Compound; Symmetry; System; Theory; Density of states N(E) averaged over approximately E_F ± 0.4 eV [states/eV per atom]
Sc4SiAsS2; P2/m; silicon-site aluminum (Al_Si), site fraction 1/4; r2SCAN+SOC; 0.299
Heusler HfAu2In; -; indium-site cadmium (Cd_In), site fraction 1/8; DFT (r2SCAN); 0.269